First-principles data

formula	space group	system	functional	remark	result
diamond cubic Si	Fd-3m	Ge on Si's site next to N on Si's site, in its lowest form at each charge	HSE06 hybrid DFT	-	ΔV_rel (q = +1, E_F = E_V) -22.3 Å3; relaxation volume ΔV_rel of the +1 charge state, Fermi energy at the conduction band edge -25.2 Å3; strain derivative of the defect formation energy, dE_f/dε, for biaxial tension in the (001) plane, q = +1, E_F at the VBM 172 meV/%; dE_f/dε for uniaxial stress ∥ [110] (ε > 0 in tension, q = +1, E_F = E_VBM, min. over orientations) 72 meV/%; formation energy change per unit tensile strain under [110] uniaxial stress, highest value over orientations, q = +1, E_F at the valence band maximum 89 meV/%
amorphous indium gallium zinc oxide with an atomic ratio of In:Ga:Zn = 4:2:3	-	O atom (bonded to 1 In and 3 Zn; 3.56 Å from the defect) at interstitial H (charge -1; as a hydroxyl; nearest metals Zn at 2.3 Å, Ga at 2.3 Å, Zn at 2.6 Å, Zn at 2.7 Å and In at 2.7 Å)	LAK on r2SCAN geometries	such values missed their lab check; a learned potential made the glass; metals trap two of the electrons, and in HSE06 such forms are almost never as stable as charge +1	¹⁷O quadrupolar coupling constant C_Q -1.05 MHz
GaN	P63mc, No. 186	Na_Ga at an (a+c)-type threading mixed dislocation, 1/3⟨11-23⟩(1-100) slip system, dislocation line along [0001], lowest-energy core configuration found, 1 defect per 10.4 Å of dislocation length	HSE06 on r2SCAN geometries	not checked against measurements	thermodynamically stable defect charge state at the core, midgap Fermi level 0.00 e; stable q (bulk site, E_F − E_V = E_g/2) -2 e; (+1/0) transition level above the bulk valence band maximum for the defect at the dislocation core 1.38 eV; (0/-1) transition level above the bulk valence band maximum for the defect at the dislocation core 1.93 eV; (-1/-2) transition level above the bulk valence band maximum for the defect at the dislocation core 1.94 eV; bulk defect level (+1/0) above E_v 0.51 eV
native oxide of tungsten, modeled as amorphous WO3 with 4.1 OH per nm²	-	bis(ethylcyclopentadienyl)ruthenium adsorbed on a full inhibitor layer of bis(dimethylamino)dimethylsilane (bound by SiMe2(NMe2)2 + 2 H* → SiC4H13N* + C2H7N; 2.0 per nm²), less one molecule per cell,, lateral cell area: 1.46 nm²	transition-state theory on rev-vdW-DF2//r2SCAN+rVV10	not checked against measurements; one patch of a glass that a learned potential made; with estimated vibrations	Arrhenius parameter E_a of molecular desorption at 250 °C 0.90 eV; log10(k_des/s⁻¹) for molecular desorption at 150 °C 7.5; log10(k_des/s⁻¹) for molecular desorption at 250 °C 9.6; log10(k_des/s⁻¹) for molecular desorption at 350 °C 11.0